First-principles data

We ran DFT-PBEsol on the (100) surface of ErMn2Si2 [I4/mmm] (3.8 Å film) and found that its WF is 4.18 eV.
When AgIn3 [No. 187] is calculated with DFT-r2SCAN, the volume per atom is 23.7 A^3/atom.